Relaxed structures from a DFT study of these cases:
- an O vacancy with added S near the interface of amorphous HfO2 on amorphous In2O3
- an O vacancy near the interface of amorphous HfO2 on amorphous In2O3

They can include metastable forms and reference structures, such as a clean host or a free molecule. Learned potentials proposed many of the starting structures, and made any amorphous part.

A periodic cell (Hf40In52O157S, charge +1, net moment 1 μB), relaxed in r2SCAN:
250
Lattice="11 0 0 0 11 0 0 0 26.2338" pbc="T T T"
O 10.884 9.495 0.006
Hf 7.725 8.138 0.215
Hf 5.576 5.488 0.313
O 9.532 7.164 0.285
O 5.837 9.471 0.263
O 10.966 4.58 0.401
O 3.884 6.446 0.532
O 1.058 0.841 0.568
In 1.8 5.684 0.557
In 9.831 0.229 0.656
O 7.721 0.879 0.758
O 2.703 3.675 0.99
O 2.78 9.679 1.121
In 5.715 0.346 1.392
In 0.741 2.911 1.399
In 4.306 8.294 1.392
O 3.77 1.274 1.589
O 6.488 7.186 1.617
O 8.661 9.362 1.655
O 9.891 1.998 1.9
In 10.732 8.329 1.88
In 7.905 2.864 2.027
O 5.582 4.61 2.09
O 1.514 7.237 2.06
In 2.109 0.162 2.447
O 6.081 2.021 2.645
In 4.183 3.079 2.671
O 0.969 4.738 2.873
O 0.184 10.196 3.042
O 8.198 4.694 3.112
O 5.602 10.171 3.227
O 1.342 1.957 3.293
In 7.489 9.22 3.323
In 6.398 6.002 3.441
O 4.285 7.481 3.385
In 10.126 5.369 3.566
O 10.036 7.482 3.726
In 2.366 6.441 3.755
In 10.269 1.461 3.936
O 8.233 1.996 4.073
O 3.488 4.527 4.128
O 7.158 7.606 4.469
O 2.654 10.576 4.502
In 6.311 0.96 4.575
O 4.31 2.016 4.633
In 1.577 3.609 4.622
O 10.422 3.446 4.838
In 4.221 9.062 4.82
O 7.877 10.461 4.933
In 0.76 9.584 5
O 2.226 8.059 5.222
In 8.184 3.68 5.347
O 6.354 5.068 5.398
O 1.281 5.6 5.515
O 9.19 5.52 5.6
In 8.938 7.542 5.636
O 10.704 0.485 5.703
In 4.773 3.731 5.788
In 3.19 0.882 6.129
O 5.077 10.703 6.141
O 6.673 2.437 6.197
O 1.827 2.614 6.454
O 10.349 8.912 6.452
O 4.574 7.947 6.629
In 8.968 10.56 6.657
In 10.742 4.88 6.857
In 2.582 6.76 6.936
In 5.968 6.375 7.148
O 7.549 7.949 7.141
O 4.109 5.229 7.162
O 4.211 2.344 7.439
In 0.291 1.622 7.529
O 9.7 3.136 7.548
O 1.877 10.954 7.628
In 5.69 9.395 7.838
In 6.026 1.445 7.907
O 1.47 5.071 8.12
O 7.393 10.809 8.074
O 9.89 6.323 8.193
O 10.09 0.125 8.4
In 2.861 3.615 8.385
O 1.589 7.741 8.468
In 0.424 9.417 8.547
O 7.255 5.177 8.6
O 4.704 0.007 9.031
In 8.199 7.236 9.05
O 5.951 7.714 9.065
O 1.456 2.199 9.343
In 8.809 3.688 9.399
In 0.479 6.234 9.532
In 2.683 0.437 9.635
O 6.608 2.395 9.664
O 9.647 8.807 9.669
O 4.038 4.249 9.944
In 8.636 10.842 9.992
In 6.049 4.435 10.172
O 10.485 4.54 10.297
O 1.36 10.052 10.427
O 9.348 1.893 10.626
O 6.695 10.072 10.841
In 5.561 0.871 10.912
O 3.57 7.66 10.959
In 0.355 2.812 11.12
In 5.695 8.107 11.116
O 7.917 7.379 11.165
O 3.596 1.304 11.358
O 7.814 4.304 11.361
In 3.494 5.609 11.387
O 0.649 7.031 11.449
O 5.671 5.976 11.564
O 1.873 4.292 11.805
In 9.768 8.236 11.768
In 2.022 8.686 11.853
O 9.096 10.28 12.002
O 6.772 1.228 12.513
In 8.32 2.624 12.476
In 7.602 5.959 12.709
O 0.941 1.526 12.817
In 0.262 5.434 12.907
In 2.96 2.518 13.016
O 10.256 3.63 12.962
O 4.625 3.788 13.162
O 5.884 8.726 13.171
O 0.254 9.001 13.232
In 7.267 10.303 13.189
O 9.526 6.78 13.342
In 10.46 10.925 13.406
O 3.203 9.243 13.482
S 3.876 6.085 13.785
O 9.259 1.524 14.058
O 7.252 3.413 14.262
O 1.602 3.87 14.381
O 3.666 1.171 14.609
O 6.74 5.966 14.6
O 8.839 9.374 14.609
Hf 0.12 2.589 14.66
Hf 4.616 8.358 14.75
O 0.719 6.361 14.783
In 2.282 10.559 14.777
Hf 5.512 4.225 14.935
Hf 10.479 8.009 15.101
O 6.903 0.341 15.16
O 0.486 0.509 15.21
Hf 2.32 5.421 15.643
O 1.252 8.856 15.646
Hf 7.992 2.152 15.692
O 9.702 3.574 15.728
O 6.334 8.483 15.802
O 3.62 3.863 16.022
O 3.917 9.833 16.039
Hf 4.955 0.699 16.194
O 3.376 7.192 16.197
O 5.945 2.591 16.345
O 9.214 6.495 16.259
Hf 7.183 6.81 16.481
Hf 8.085 10.009 16.47
O 9.167 0.758 16.632
O 0.925 2.418 16.668
O 5.755 5.33 16.769
O 10.039 9.242 16.868
Hf 9.415 4.719 17.334
Hf 2.26 8.503 17.343
Hf 0.115 0.749 17.446
O 1.719 5.024 17.467
O 6.259 10.716 17.485
O 8.075 3.201 17.556
O 3.675 1.157 17.657
Hf 2.612 3.063 17.718
O 7.835 8.337 17.789
O 1.538 10.377 17.867
Hf 6.296 3.973 18.099
O 0.706 7.459 18.123
O 7.689 5.606 18.292
O 4.444 3.417 18.608
O 10.618 4.445 18.841
Hf 9.936 8.594 18.821
O 8.517 10.34 18.82
O 1.512 1.621 19.006
O 10.088 1.553 19.06
O 3.201 9.002 19.147
Hf 6.589 9.661 19.122
Hf 2.946 0.104 19.394
Hf 1.235 5.804 19.426
O 5.853 7.82 19.375
O 3.18 6.233 19.599
O 2.152 3.852 19.68
O 9.085 7.18 19.925
O 4.972 10.672 19.939
O 6.16 4.465 20.143
Hf 0.25 2.903 20.163
O 10.539 9.883 20.24
Hf 7.166 6.404 20.251
Hf 8.951 0.576 20.435
Hf 4.045 7.663 20.51
O 7.216 1.784 20.594
Hf 4.111 3.64 20.57
O 0.53 7.397 20.654
O 3.693 1.67 20.803
O 7.212 10.223 21.056
O 0.313 4.885 21.218
O 1.964 10.711 21.22
O 8.457 5.113 21.31
O 9.591 2.463 21.366
O 5.492 6.658 21.53
Hf 5.645 0.749 21.552
Hf 0.866 9.073 21.738
Hf 7.474 3.469 21.848
Hf 9.926 6.503 21.857
O 1.103 2.433 22.013
O 3.215 4.71 22.01
O 7.818 7.574 22.005
O 2.805 8.041 22.05
O 5.393 2.823 22.179
O 9.35 0.093 22.376
O 10.031 8.5 22.643
O 4.274 10.899 22.74
Hf 2.492 1.035 22.831
Hf 8.065 9.537 22.888
Hf 1.342 4.414 23.048
O 6.479 4.768 23.207
O 0.67 6.436 23.225
Hf 10.249 1.75 23.303
Hf 6.505 6.789 23.395
O 6.803 0.305 23.513
O 8.234 2.768 23.539
Hf 4.464 4.377 23.636
O 6.178 8.817 23.649
O 0.832 0.561 23.836
O 3 2.804 23.821
O 1.176 9.014 23.822
O 9.228 6.261 23.903
O 10.777 3.617 24.022
O 4.588 6.41 24.008
Hf 2.643 7.291 24.017
O 2.513 5.211 24.533
Hf 5.042 10.284 24.546
Hf 10.487 7.854 24.693
O 8.597 8.995 24.798
O 3.153 0.413 24.87
O 3.539 8.894 24.93
O 9.366 1.084 25.032
Hf 7.442 1.744 25.107
In 9.393 4.706 25.302
O 6.926 6.536 25.422
O 4.987 3.861 25.527
O 5.492 1.115 25.58
O 1.291 7.368 25.612
Hf 1.786 10.08 25.553
In 3.538 2.23 25.877
O 7.835 3.583 26.188

A periodic cell (Hf40In52O157S, charge +1, net moment 1 μB), relaxed in r2SCAN:
250
Lattice="11 0 0 0 11 0 0 0 26.2338" pbc="T T T"
O 10.879 9.496 0.018
Hf 7.716 8.143 0.229
Hf 5.573 5.492 0.334
O 9.522 7.155 0.275
O 5.83 9.469 0.263
O 10.984 4.576 0.421
O 3.881 6.454 0.53
In 9.83 0.236 0.632
O 1.067 0.839 0.564
In 1.798 5.7 0.602
O 7.731 0.87 0.741
O 2.722 3.683 0.992
O 2.786 9.688 1.114
In 5.731 0.345 1.394
In 0.766 2.909 1.412
In 4.301 8.296 1.411
O 3.785 1.276 1.592
O 6.499 7.184 1.64
O 8.664 9.343 1.676
O 9.909 1.985 1.884
In 10.727 8.336 1.906
In 7.935 2.868 2.04
O 5.583 4.608 2.104
O 1.52 7.269 2.085
In 2.128 0.158 2.454
O 6.106 2.023 2.634
In 4.192 3.072 2.695
O 1.032 4.769 2.887
O 8.267 4.726 3.018
O 0.199 10.199 3.071
O 5.627 10.17 3.231
O 1.379 1.959 3.289
In 7.488 9.181 3.345
In 6.514 5.937 3.441
O 4.256 7.505 3.386
In 10.164 5.336 3.6
O 10.045 7.458 3.742
In 2.368 6.444 3.79
In 10.294 1.416 3.908
O 8.258 1.991 4.078
O 3.507 4.512 4.171
O 7.171 7.568 4.504
O 2.684 10.559 4.496
In 6.348 0.952 4.558
O 4.348 1.994 4.637
O 10.442 3.417 4.745
In 1.583 3.608 4.657
In 4.237 9.049 4.834
O 7.905 10.435 4.939
In 0.8 9.584 5.036
O 2.244 8.044 5.284
O 6.427 5.004 5.393
In 8.313 3.577 5.493
O 1.282 5.584 5.565
In 8.98 7.515 5.644
O 10.723 0.464 5.693
O 9.24 5.485 5.659
In 4.812 3.712 5.797
In 3.211 0.861 6.125
O 6.702 2.39 6.203
O 5.109 10.687 6.157
O 1.844 2.571 6.457
O 10.385 8.885 6.475
O 4.626 7.915 6.615
In 9.002 10.533 6.663
In 10.765 4.931 7.003
In 2.627 6.726 6.992
In 6.034 6.351 7.086
O 4.189 5.197 7.217
O 7.598 7.903 7.17
O 4.233 2.316 7.431
O 9.648 3.086 7.401
In 0.33 1.567 7.521
O 1.9 10.884 7.601
In 5.732 9.341 7.838
In 6.023 1.36 7.856
O 1.565 5.024 8.14
O 7.418 10.761 8.073
O 10.096 6.468 8.279
O 10.134 0.087 8.399
In 2.92 3.556 8.445
O 7.327 5.164 8.53
O 1.718 7.679 8.596
In 0.401 9.263 8.583
O 4.723 10.964 9.019
In 8.285 7.167 9.057
O 5.939 7.661 9.073
In 8.709 3.453 9.309
O 1.49 2.136 9.35
In 2.675 0.338 9.608
O 6.685 2.398 9.561
In 0.666 6.05 9.715
O 9.576 8.839 9.69
O 10.416 4.342 9.972
In 8.656 10.807 9.988
O 4.116 4.032 10.056
In 6.09 4.507 10.081
O 1.357 9.981 10.438
O 9.331 1.812 10.648
In 5.601 0.87 10.846
O 6.707 10.066 10.844
O 3.549 7.581 11.048
In 0.346 2.848 11.087
In 5.736 8.064 11.108
O 7.88 7.315 11.165
O 3.626 1.202 11.32
O 7.793 4.3 11.339
O 1.621 4.641 11.44
O 0.465 7.134 11.468
O 5.65 5.928 11.59
In 3.638 5.207 11.697
In 9.676 8.246 11.797
In 1.966 8.694 11.962
O 9.063 10.288 12.037
In 8.308 2.638 12.443
O 6.718 1.273 12.512
O 0.987 1.598 12.811
In 7.541 5.91 12.757
O 10.247 3.695 12.888
In 3.065 2.221 13.049
In 0.257 5.53 12.978
O 5.856 8.733 13.129
O 4.418 3.783 13.2
In 7.207 10.333 13.178
O 0.201 8.996 13.311
O 9.431 6.79 13.395
O 3.259 9.567 13.428
S 3.086 6.743 13.455
In 10.36 10.894 13.511
O 9.262 1.594 14.037
O 1.577 4.006 14.244
O 7.257 3.521 14.257
O 6.337 6.074 14.514
Hf 0.14 2.671 14.587
O 8.808 9.448 14.608
O 3.655 1.169 14.738
Hf 4.567 8.406 14.684
Hf 5.445 4.202 14.897
In 2.229 10.567 14.873
O 0.5 6.284 15.013
Hf 10.417 8.012 15.137
O 6.892 0.378 15.16
O 0.455 0.565 15.206
Hf 2.294 5.489 15.617
Hf 7.993 2.183 15.669
O 9.708 3.603 15.703
O 6.302 8.555 15.739
O 1.247 8.825 15.654
O 3.585 3.944 15.955
O 3.887 9.816 16.086
O 9.008 6.5 16.189
O 3.429 7.177 16.193
Hf 4.966 0.69 16.252
O 5.931 2.598 16.321
Hf 7.045 6.859 16.486
Hf 8.057 10.024 16.48
O 9.158 0.777 16.62
O 0.965 2.481 16.598
O 5.739 5.283 16.75
O 9.975 9.169 16.867
Hf 9.371 4.769 17.286
Hf 2.296 8.515 17.334
Hf 0.123 0.838 17.425
O 1.742 5.074 17.445
O 8.077 3.225 17.524
O 6.273 10.75 17.52
O 3.677 1.189 17.686
Hf 2.603 3.121 17.707
O 7.723 8.356 17.773
O 1.502 10.409 17.828
Hf 6.298 3.976 18.101
O 0.711 7.488 18.111
O 7.64 5.625 18.302
O 4.426 3.465 18.586
O 10.601 4.496 18.785
O 8.532 10.328 18.82
Hf 9.977 8.621 18.865
O 10.07 1.595 19.042
O 1.493 1.675 18.966
Hf 6.591 9.66 19.141
O 3.161 9.044 19.153
Hf 2.928 0.136 19.394
Hf 1.212 5.847 19.406
O 5.812 7.834 19.373
O 3.149 6.29 19.589
O 2.135 3.895 19.658
O 9.04 7.237 19.915
O 4.954 10.668 19.95
Hf 0.224 2.956 20.146
O 6.136 4.476 20.147
Hf 7.135 6.421 20.254
O 10.547 9.941 20.259
Hf 8.948 0.597 20.425
Hf 4.022 7.703 20.518
O 7.203 1.801 20.577
Hf 4.101 3.658 20.561
O 0.475 7.458 20.62
O 3.68 1.691 20.782
O 7.213 10.24 21.055
O 0.29 4.926 21.19
O 1.951 10.744 21.219
O 9.578 2.494 21.349
O 8.444 5.138 21.293
O 5.468 6.691 21.529
Hf 5.638 0.762 21.553
Hf 7.457 3.49 21.839
Hf 0.858 9.107 21.758
Hf 9.898 6.538 21.858
O 1.093 2.474 21.989
O 3.204 4.726 21.991
O 7.804 7.587 22.015
O 2.771 8.071 22.052
O 5.378 2.835 22.17
O 9.33 0.126 22.37
O 10.014 8.532 22.648
O 4.26 10.927 22.74
Hf 2.481 1.069 22.829
Hf 8.054 9.563 22.899
Hf 1.325 4.446 23.032
O 6.46 4.794 23.186
O 0.664 6.469 23.194
Hf 10.235 1.786 23.291
Hf 6.481 6.812 23.402
O 6.79 0.322 23.504
O 8.214 2.777 23.52
Hf 4.445 4.401 23.632
O 6.163 8.842 23.64
O 0.818 0.592 23.814
O 2.994 2.826 23.818
O 1.157 9.036 23.841
O 9.229 6.279 23.905
O 10.76 3.656 24.01
O 4.564 6.437 23.992
Hf 2.622 7.308 24.025
O 2.502 5.226 24.513
Hf 5.03 10.303 24.546
Hf 10.475 7.874 24.701
O 8.582 9.014 24.809
O 3.143 0.437 24.868
O 3.526 8.916 24.923
O 9.364 1.11 25.017
Hf 7.439 1.77 25.109
In 9.405 4.749 25.339
O 6.903 6.552 25.425
O 4.993 3.881 25.515
O 5.493 1.125 25.581
O 1.272 7.352 25.614
Hf 1.785 10.104 25.567
In 3.552 2.245 25.882
O 7.847 3.59 26.185

A periodic cell (Hf40In52O157S, charge +3, net moment 1 μB), relaxed in r2SCAN:
250
Lattice="11 0 0 0 11 0 0 0 26.2338" pbc="T T T"
O 10.862 9.464 0.014
Hf 7.708 8.114 0.217
Hf 5.558 5.476 0.335
O 9.516 7.149 0.314
O 5.831 9.468 0.261
O 10.949 4.54 0.453
In 1.821 5.603 0.514
O 1.048 0.781 0.554
O 3.859 6.421 0.588
In 9.78 0.184 0.654
O 7.712 0.853 0.744
O 2.688 3.624 0.981
O 2.691 9.568 1.186
In 0.726 2.794 1.252
In 5.736 0.338 1.394
In 4.346 8.296 1.391
O 3.781 1.237 1.591
O 6.445 7.199 1.631
O 8.626 9.351 1.672
O 9.87 1.963 1.88
In 10.647 8.368 1.901
In 7.913 2.908 2.036
O 5.602 4.587 2.105
O 1.473 7.222 2.069
In 2.108 0.164 2.451
O 6.112 2.007 2.645
In 4.198 3.057 2.671
O 1.085 5.078 2.838
O 8.269 4.822 2.876
O 0.176 10.222 3.031
O 1.36 2.053 3.204
O 5.582 10.182 3.235
In 7.449 9.227 3.347
In 6.516 5.959 3.429
O 4.263 7.556 3.398
In 10.124 5.401 3.529
In 2.463 6.5 3.833
O 10.099 7.519 3.77
In 10.282 1.531 3.912
O 8.258 2.149 4.126
O 3.531 4.536 4.122
O 7.205 7.589 4.474
O 2.625 10.633 4.503
In 6.327 1.008 4.58
O 4.327 2.036 4.637
In 1.635 3.659 4.589
O 10.521 3.545 4.698
In 4.209 9.13 4.831
O 7.892 10.537 4.885
In 0.742 9.616 4.993
O 2.226 8.119 5.258
O 6.418 5.045 5.403
O 1.379 5.624 5.549
In 8.254 3.655 5.578
O 9.222 5.521 5.577
O 10.693 0.545 5.673
In 8.97 7.548 5.666
In 4.797 3.748 5.798
In 3.182 0.918 6.136
O 6.665 2.426 6.243
O 5.066 10.727 6.151
O 1.816 2.646 6.423
O 10.339 8.966 6.457
O 4.588 7.962 6.618
In 8.961 10.615 6.63
In 10.812 4.949 6.842
In 2.636 6.808 6.98
In 5.991 6.389 7.121
O 7.546 7.951 7.145
O 4.152 5.243 7.182
O 9.657 3.2 7.439
In 0.307 1.651 7.509
O 4.192 2.369 7.451
O 1.861 10.983 7.625
In 5.689 9.399 7.848
In 5.991 1.439 7.927
O 7.382 10.817 8.045
O 1.505 5.092 8.137
O 9.937 6.384 8.156
O 10.085 0.176 8.375
In 2.902 3.657 8.439
O 1.621 7.781 8.497
In 0.408 9.435 8.533
O 7.278 5.189 8.601
O 4.679 0.004 9.033
In 8.219 7.244 9.037
O 5.92 7.697 9.068
O 1.454 2.235 9.342
In 8.794 3.684 9.375
In 0.513 6.247 9.533
In 2.661 0.453 9.633
O 9.618 8.847 9.637
O 6.603 2.42 9.659
In 8.621 10.862 9.95
O 4.049 4.277 10.024
In 6.053 4.485 10.178
O 10.47 4.551 10.262
O 1.355 10.053 10.425
O 9.344 1.914 10.597
O 6.708 10.08 10.786
In 5.558 0.863 10.894
In 0.35 2.834 11.116
O 7.907 7.365 11.145
In 5.7 8.087 11.106
O 3.571 7.527 11.192
O 7.816 4.325 11.349
O 3.594 1.313 11.35
O 0.563 7.09 11.417
In 3.572 5.468 11.657
O 5.673 5.975 11.714
In 9.738 8.27 11.738
O 1.793 4.397 11.823
In 2.006 8.68 11.847
O 9.113 10.31 11.967
In 8.303 2.63 12.448
O 6.753 1.247 12.493
In 7.625 5.954 12.723
O 0.938 1.523 12.798
In 0.161 5.47 12.825
In 2.988 2.434 13.048
O 10.23 3.624 12.955
O 5.941 8.825 13.109
O 4.443 3.933 13.191
O 0.26 9 13.235
In 7.335 10.374 13.18
O 9.502 6.827 13.341
In 10.498 10.931 13.348
O 3.219 9.368 13.433
O 9.23 1.493 14.03
O 7.195 3.362 14.232
S 3.969 6.276 14.286
O 1.588 3.747 14.354
O 3.684 1.134 14.642
O 6.83 5.9 14.626
Hf 4.703 8.593 14.649
O 8.847 9.381 14.6
Hf 0.052 2.546 14.655
O 0.691 6.324 14.72
In 2.252 10.558 14.799
Hf 5.478 4.203 14.923
Hf 10.459 8.003 15.083
O 6.875 0.328 15.161
O 0.458 0.485 15.207
Hf 2.152 5.22 15.596
O 1.284 8.794 15.633
Hf 7.96 2.152 15.681
O 9.669 3.575 15.712
O 3.46 7.072 15.779
O 6.367 8.494 15.769
O 3.577 3.808 16.039
O 3.876 9.815 16.107
Hf 4.95 0.716 16.248
O 9.229 6.5 16.273
O 5.92 2.583 16.354
Hf 7.178 6.795 16.466
Hf 8.082 10 16.466
O 9.15 0.767 16.62
O 0.883 2.404 16.678
O 5.719 5.328 16.755
O 10.05 9.249 16.856
Hf 9.396 4.711 17.341
O 1.658 5.021 17.449
Hf 2.233 8.574 17.361
Hf 0.066 0.741 17.459
O 8.045 3.201 17.541
O 6.252 10.707 17.492
O 3.643 1.141 17.69
Hf 2.591 3.018 17.758
O 7.832 8.334 17.78
O 1.504 10.336 17.88
Hf 6.271 3.981 18.094
O 0.729 7.479 18.133
O 7.67 5.605 18.279
O 4.425 3.405 18.614
Hf 9.918 8.587 18.817
O 8.519 10.332 18.813
O 10.594 4.441 18.852
O 1.49 1.588 19.021
O 10.061 1.557 19.058
O 3.218 9 19.144
Hf 6.589 9.646 19.13
Hf 2.95 0.093 19.447
Hf 1.217 5.801 19.436
O 5.848 7.808 19.379
O 3.166 6.234 19.572
O 2.135 3.845 19.676
O 9.075 7.172 19.925
O 4.974 10.661 19.955
O 6.148 4.455 20.14
Hf 0.23 2.895 20.174
O 10.535 9.864 20.239
Hf 7.159 6.39 20.258
Hf 8.943 0.559 20.445
Hf 4.04 7.643 20.52
O 7.212 1.765 20.606
Hf 4.112 3.625 20.581
O 0.52 7.375 20.668
O 3.68 1.654 20.811
O 7.22 10.201 21.057
O 0.303 4.867 21.227
O 1.956 10.686 21.237
O 8.452 5.096 21.306
O 9.587 2.443 21.374
O 5.482 6.643 21.536
Hf 5.651 0.731 21.574
Hf 0.85 9.052 21.753
Hf 7.471 3.453 21.853
Hf 9.914 6.485 21.869
O 1.097 2.417 22.021
O 3.209 4.695 22.016
O 7.814 7.546 22.017
O 2.794 8.022 22.057
O 5.387 2.809 22.18
O 9.348 0.07 22.382
O 10.023 8.478 22.659
O 4.261 10.885 22.75
Hf 2.483 1.016 22.848
Hf 8.062 9.515 22.895
Hf 1.333 4.392 23.052
O 6.472 4.75 23.212
O 0.663 6.412 23.238
Hf 10.247 1.728 23.31
Hf 6.493 6.77 23.406
O 6.794 0.285 23.504
O 8.239 2.753 23.538
Hf 4.463 4.357 23.644
O 6.169 8.798 23.652
O 0.826 0.53 23.84
O 3.007 2.778 23.829
O 1.167 8.978 23.844
O 9.224 6.234 23.925
O 4.576 6.391 24.022
Hf 2.634 7.27 24.025
O 10.789 3.589 24.057
O 2.505 5.183 24.547
Hf 5.034 10.264 24.547
Hf 10.477 7.822 24.711
O 8.586 8.971 24.809
O 3.143 0.375 24.897
O 9.365 1.068 25.035
O 3.531 8.864 24.96
Hf 7.44 1.732 25.106
In 9.385 4.676 25.318
O 6.908 6.517 25.438
O 4.979 3.854 25.54
O 5.489 1.1 25.571
O 1.282 7.322 25.64
Hf 1.774 10.038 25.567
In 3.571 2.199 25.872
O 7.827 3.553 26.177

A periodic cell (Hf40In52O157S, charge +3, net moment 1 μB), relaxed in r2SCAN:
250
Lattice="11 0 0 0 11 0 0 0 26.2338" pbc="T T T"
O 10.871 9.483 -0.002
Hf 7.726 8.122 0.242
O 9.533 7.166 0.303
O 5.815 9.45 0.278
O 10.961 4.529 0.367
Hf 5.64 5.434 0.364
In 1.806 5.625 0.491
O 3.922 6.379 0.507
O 1.016 0.824 0.588
In 9.802 0.214 0.679
O 7.691 0.88 0.754
O 2.663 3.638 1.01
O 2.734 9.646 1.135
In 4.26 8.253 1.32
In 5.688 0.322 1.408
In 0.678 2.884 1.443
O 3.729 1.238 1.592
O 6.528 7.139 1.626
O 8.652 9.379 1.66
In 10.739 8.298 1.87
O 9.836 1.958 1.97
In 7.861 2.862 2.045
O 1.499 7.147 2.025
O 5.55 4.606 2.163
In 2.067 0.14 2.465
O 6.034 2.004 2.646
In 4.143 3.057 2.66
O 0.853 4.657 2.89
O 0.186 10.123 3.054
O 8.121 4.707 3.176
O 4.3 7.449 3.347
O 5.614 10.173 3.271
O 1.244 1.889 3.355
In 7.528 9.258 3.362
In 6.26 6.101 3.494
In 10.068 5.381 3.6
In 2.351 6.39 3.719
O 9.99 7.489 3.724
In 10.158 1.424 4.036
O 8.146 2.025 4.092
O 3.393 4.508 4.11
O 7.119 7.669 4.541
O 2.64 10.534 4.528
In 6.279 0.96 4.601
O 4.228 2.015 4.623
In 1.495 3.564 4.622
In 4.246 9.043 4.796
O 7.937 10.514 4.949
O 10.321 3.416 4.951
In 0.754 9.539 5.003
O 2.253 7.997 5.178
In 8.014 3.774 5.256
O 6.212 5.168 5.46
O 1.13 5.573 5.484
O 9.112 5.543 5.643
In 8.921 7.564 5.638
O 10.621 0.406 5.786
In 4.677 3.738 5.754
In 3.139 0.881 6.122
O 5.067 10.755 6.137
O 6.556 2.533 6.184
O 1.716 2.6 6.482
O 10.486 8.79 6.506
O 4.644 8 6.624
In 10.641 4.697 6.818
In 8.906 10.37 6.773
In 2.363 6.71 6.871
O 3.871 5.222 7.08
In 5.694 6.309 7.292
O 7.839 8.44 7.251
O 4.111 2.373 7.447
In 0.193 1.533 7.576
O 1.847 10.951 7.648
O 9.69 3.051 7.765
In 5.727 9.494 7.792
In 5.96 1.593 7.943
O 7.358 0.037 8.138
O 1.259 5.069 8.175
In 2.711 3.635 8.327
O 9.536 5.873 8.335
O 1.625 7.685 8.514
O 10.039 10.954 8.546
In 0.511 9.406 8.569
O 6.972 5.239 8.686
In 8.116 7.281 9.027
O 5.978 7.784 9.012
O 4.687 0.042 9.054
O 1.395 2.187 9.346
In 8.846 4.038 9.45
In 0.227 6.379 9.492
In 2.688 0.483 9.624
O 10.034 8.224 9.721
O 6.427 2.454 9.779
O 3.94 4.518 9.785
In 8.502 0.224 10.015
In 5.902 4.449 10.332
O 1.385 10.098 10.442
O 9.294 2.113 10.631
O 10.488 4.747 10.627
In 2.956 5.851 10.948
O 3.656 7.835 10.898
O 6.706 10.15 10.867
In 5.513 0.888 10.954
In 0.332 2.809 11.112
In 5.705 8.21 11.097
O 7.816 7.462 11.16
O 3.576 1.369 11.378
O 7.734 4.431 11.419
O 1.102 6.854 11.454
O 1.923 4.1 11.774
O 5.591 6.051 11.789
In 9.68 8.316 11.771
In 2.063 8.763 11.857
O 9.141 10.367 11.876
O 6.805 1.302 12.506
In 8.326 2.737 12.526
O 0.911 1.494 12.801
In 0.205 5.408 12.785
In 7.553 6.083 12.801
In 2.914 2.541 12.997
O 10.258 3.61 13.039
O 0.256 8.964 13.148
S 4.001 5.726 13.245
O 5.985 8.733 13.174
In 7.314 10.376 13.178
O 4.563 4.173 13.277
O 9.525 6.804 13.265
In 10.478 10.91 13.4
O 3.277 9.122 13.514
O 9.266 1.507 14.055
O 7.29 3.483 14.332
O 1.675 3.813 14.366
O 8.927 9.423 14.538
O 3.744 1.19 14.559
Hf 0.163 2.552 14.656
O 6.533 6.096 14.656
O 0.751 6.335 14.676
In 2.377 10.54 14.749
Hf 4.756 8.277 14.754
Hf 5.592 4.216 15.143
Hf 10.531 8.001 15.068
O 6.959 0.335 15.156
O 0.56 0.471 15.191
Hf 2.341 5.418 15.569
O 1.311 8.828 15.593
Hf 8.066 2.121 15.714
O 9.754 3.526 15.743
O 6.448 8.518 15.82
O 3.705 3.91 15.969
O 3.46 7.121 16.005
O 4.024 9.784 15.989
Hf 5.022 0.663 16.192
O 9.188 6.446 16.192
O 6.02 2.555 16.398
Hf 8.145 9.98 16.469
O 9.244 0.726 16.622
O 1 2.401 16.646
Hf 7.231 6.818 16.588
O 10.058 9.137 16.827
O 5.862 5.263 16.879
Hf 9.461 4.692 17.329
Hf 2.326 8.48 17.292
Hf 0.189 0.753 17.449
O 1.763 5.019 17.371
O 6.325 10.719 17.49
O 3.714 1.139 17.616
O 8.163 3.151 17.591
Hf 2.667 3.056 17.715
O 7.891 8.322 17.815
O 1.57 10.328 17.835
O 0.777 7.439 18.06
Hf 6.414 3.9 18.226
O 7.779 5.57 18.35
O 4.507 3.402 18.597
O 10.689 4.444 18.802
O 8.582 10.327 18.802
Hf 10.012 8.586 18.851
O 1.576 1.614 18.979
O 10.147 1.548 19.056
O 3.274 8.999 19.062
Hf 6.643 9.651 19.132
O 5.897 7.803 19.332
Hf 2.998 0.085 19.39
Hf 1.274 5.813 19.397
O 3.206 6.262 19.542
O 2.199 3.86 19.628
O 9.088 7.233 19.954
O 5.008 10.632 19.954
Hf 0.29 2.902 20.159
O 6.184 4.462 20.197
O 10.583 9.909 20.245
Hf 7.192 6.418 20.301
Hf 8.991 0.576 20.433
Hf 4.073 7.682 20.48
O 7.237 1.8 20.571
Hf 4.148 3.615 20.573
O 0.527 7.426 20.576
O 3.74 1.65 20.776
O 7.262 10.225 21.046
O 0.354 4.889 21.177
O 2.006 10.695 21.195
O 8.502 5.103 21.305
O 9.623 2.456 21.365
O 5.501 6.696 21.508
Hf 5.683 0.74 21.569
Hf 0.893 9.071 21.737
Hf 7.501 3.473 21.87
Hf 9.955 6.5 21.861
O 1.155 2.433 21.976
O 3.246 4.693 21.987
O 7.829 7.548 22.04
O 2.813 8.053 22.009
O 5.418 2.806 22.192
O 9.36 0.093 22.379
O 10.046 8.496 22.636
O 4.288 10.908 22.743
Hf 2.507 1.03 22.828
Hf 8.085 9.534 22.899
Hf 1.368 4.406 23.018
O 6.479 4.792 23.185
O 0.728 6.448 23.151
Hf 10.254 1.741 23.32
Hf 6.463 6.816 23.415
O 6.818 0.325 23.507
O 8.254 2.808 23.576
Hf 4.473 4.372 23.645
O 6.172 8.846 23.625
O 0.837 0.56 23.816
O 3.014 2.796 23.813
O 1.188 9.016 23.819
O 9.301 6.243 23.915
O 4.554 6.42 23.945
O 10.804 3.614 23.982
Hf 2.633 7.291 23.992
O 2.515 5.198 24.52
Hf 5.029 10.281 24.554
Hf 10.485 7.854 24.701
O 8.587 8.975 24.8
O 3.138 0.404 24.871
O 3.536 8.881 24.949
O 9.36 1.095 25.048
Hf 7.423 1.743 25.119
In 9.389 4.656 25.275
O 6.91 6.542 25.415
O 4.985 3.85 25.535
O 5.476 1.1 25.584
O 1.284 7.336 25.592
Hf 1.77 10.077 25.564
In 3.52 2.219 25.883
O 7.786 3.614 26.216
